When orthorhombic VGa (Cmcm, orthorhombic) is calculated with LDA (remark: doubtful: it includes the strain energy of another functional's geometry), the formation energy from the elements is -0.15 eV/atom.